Calculations on the reaction hexyne → C6H10(CH3)* (in which the surface's Si-C bond parts, with what it took from the surface in brackets; hexyne = 3-hexyne) on methylated a-SiO$_{2}$ (SiOCH model) with 2.8 Si-CH$_{3}$ and 1.4 OH per nm² (A = 1.45 nm², P = 10 Pa) with transition-state theory on r²SCAN+rVV10 (remark: this method missed its lab check on sticking probabilities; one patch of a glass that a learned potential made; the slab may have a lower form; with estimated vibrations) yield a log10 of the net turnover frequency in s⁻¹ at 150 °C, neglecting competing reactions of -34.4, a log10 of the net turnover frequency in s⁻¹ at 250 °C, neglecting competing reactions of -28.0, a log10 of the net turnover frequency in s⁻¹ at 350 °C, neglecting competing reactions of -23.7 and a log10 of the net turnover frequency in s⁻¹ at 450 °C, neglecting competing reactions of -20.5.
With transition-state theory on rev-vdW-DF2//r²SCAN+rVV10, we obtain for the reaction C4H7O2* + H* → nPrCOOH at a full inhibitor layer of butanoic acid (bound by nPrCOOH + OH* → C4H7O2* + H2O; 4.5 per nm²) on amorphous Al2O3 with 7.2 OH per nm² (1.11 nm² cell) (remark: r2SCAN+rVV10 missed its lab check on layers' densities and losses; one patch of a glass that a learned potential made; other bonds change too; the loss may only thin the layer; the slab has a lower form) a log10 of the net turnover frequency in s⁻¹ at 150 °C, neglecting competing reactions of -7.5, a log10 of the net turnover frequency in s⁻¹ at 250 °C, neglecting competing reactions of -2.3, a log10 of the net turnover frequency in s⁻¹ at 350 °C, neglecting competing reactions of 1.2 and a log10 of the net turnover frequency in s⁻¹ at 450 °C, neglecting competing reactions of 3.6.
With transition-state theory on rev-vdW-DF2//r²SCAN+rVV10, we obtain for the reaction Ru(C6H6)(chd) → C12H13Ru* + H* (by C-H scission; Ru(C6H6)(chd) = (benzene)(1,3-cyclohexadiene)ruthenium) at a full inhibitor layer of bis(dimethylamino)dimethylsilane (bound by SiMe2(NMe2)2 → SiC6H17N2* + ½ H2; 1.9 per nm²) on pristine Ru(0001) (A = 1.57 nm², P = 10 Pa) (remark: not checked against measurements; an unconfirmed saddle; assumes that the H is carried off; the inhibitors move aside, over an unknown barrier; with estimated vibrations) a log10 of the net turnover frequency in s⁻¹ at 150 °C, neglecting competing reactions of -3.9, a log10 of the net turnover frequency in s⁻¹ at 250 °C, neglecting competing reactions of -3.4 and a log10 of the net turnover frequency in s⁻¹ at 350 °C, neglecting competing reactions of -3.0.
With transition-state theory on rev-vdW-DF2//r²SCAN+rVV10, we obtain for the reaction Mo(NtBu)2(NMe2)2 → Mo(NtBu)(NMe2)2* + NtBu* (Mo(NtBu)2(NMe2)2 = bis(tert-butylimido)bis(dimethylamido)molybdenum) at a full inhibitor layer of 3-hexyne (bound by hexyne → C6H9* + ½ H2; 3.4 per nm²) on pristine W(110) (A = 1.48 nm², P = 10 Pa) (remark: not checked against measurements; from a constrained structure, not a true saddle; its electronic state is in doubt; the final products' energy is unknown; with estimated vibrations) a log10 of the net turnover frequency in s⁻¹ at 150 °C, neglecting competing reactions of -89.1, a log10 of the net turnover frequency in s⁻¹ at 250 °C, neglecting competing reactions of -73.4 and a log10 of the net turnover frequency in s⁻¹ at 350 °C, neglecting competing reactions of -62.6.
With transition-state theory on optB88-vdW//r²SCAN+rVV10, we obtain for the reaction Mo(CO)6 → MoC6O6(NH2)* (in which the surface's Si-N bond parts, with what it took from the surface in brackets) at a full inhibitor layer of acetic acid (bound by AcOH + NH2* → C2H3O2* + NH3; 4.3 per nm²), less one molecule per cell, on NH$_{2}$/NH-terminated amorphous Si$_{3}$N$_{4}$ (4.3 NH$_{2}$/nm², 4.3 NH/nm²) (A = 1.16 nm², P = 10 Pa) (remark: not checked against measurements; its edge-sharing tetrahedra may be unusually reactive; one patch of a glass that a learned potential made; the slab has a lower form; with estimated vibrations) a log10 of the net turnover frequency in s⁻¹ at 150 °C, neglecting competing reactions of -11.7, a log10 of the net turnover frequency in s⁻¹ at 250 °C, neglecting competing reactions of -9.5 and a log10 of the net turnover frequency in s⁻¹ at 350 °C, neglecting competing reactions of -8.2.